Simulation summary

* bare Ru(0001), reaction Ru(EtCp)2 → Ru(EtCp)* + EtCp* (Ru(EtCp)2 = bis(ethylcyclopentadienyl)ruthenium), 1.01 nm² cell: r2SCAN+rVV10 (remark: not checked against measurements) reaction energy (from the separated reactants to the adsorbed products) -3.90 eV